DFT results

Crystal & Case & Method & Remark & Change in the same atom's Si 2p binding energy on introducing the defect [eV] \\
\hline
Si(001) with an overlayer of SiO2 (model 3) & Si atom (bonded to 1 H at 1.69 Å and 4 Si at 2.34 to 2.49 Å; bonded to the added H; 7.8 Å into the Si from the interface) at interstitial H (charge -1; 8.9 Å into the Si from the interface) in a stack & HSE06 ΔSCF & atoms' shifts narrowly missed their lab check; one small model of the interface; the frozen core made Si's shifts 12% too large in test molecules & -0.45 \\